Calculated properties

[RPBE//rev-vdW-DF2] Br(ads) on Mo(110) predosed with Br to 6.2 atoms per nm², 1.12 nm² cell (remark: the same calculation in rev-vdW-DF2 missed its lab check on clean surfaces): binding energy to the surface (negative if bound) = -2.98 eV, adsorption energy difference from the bare surface (positive if weaker) = 0.47 eV
[ωB97M-V//r2SCAN+rVV10] AlMe3 adsorbed on hydroxylated anatase TiO2(001), with 4.7 terminal OH per nm², coverage 0.78 per nm², intact (remark: not checked against measurements; the real surface's reconstruction is left out; counts from the monomer, though the vapour can be largely dimers; at best metastable, as a reacted form is lower in r2SCAN+rVV10): ΔE_ads (negative means binding) = -1.34 eV